Computed values

When the reaction GeCl4(g) → GeCl3* + Cl* (dissociative adsorption) at two neighbouring top atoms (bare Si and bare Si) on Si(111) surface with its remaining dangling bonds terminated by H (1.15 nm² slab cell) is calculated with RPBE//r2SCAN+rVV10 (remark: r2SCAN+rVV10 missed its lab check on barriers), the activation barrier relative to the adsorbed state is -0.01 eV, the ΔE‡ measured from the infinitely separated reactants is 0.21 eV, the reverse activation energy is 2.49 eV and the overall energy barrier (largest rise from any state to a later one) is 0.22 eV.
We ran rev-vdW-DF2//r2SCAN+rVV10 on the etch step (*O)3SiF + HCOOH(g) → (*O)2SiF(OCHO) + *OH (HCOOH breaking the Si-O back bond) on OH-functionalized amorphous SiO₂ at 4.1 OH/nm² (at the Si atom initially bonded to one F (1.59 Å) and three O (1.60, 1.61, 1.63 Å), 1.63 Å bond cleaved, 1.45 nm² surface cell) (remark: r2SCAN+rVV10 missed its lab check on barriers; one patch of a glass that a learned potential made; one site of one small amorphous model; the reference surface relaxed to a lower form; the surface is metastable, as it has a lower form) and found that its activation barrier relative to the adsorbed reactants is 1.12 eV, its transition-state energy minus the sum of the isolated reactant energies is 0.36 eV and its reverse activation energy is 1.18 eV.